First-principles data

(111) monoclinic TaLaBa2O6 surface (space group P21/c), 2 O termination above 2 O and O, from the bulk band edges
functional: r2SCAN
electron affinity (EA): 1.48 eV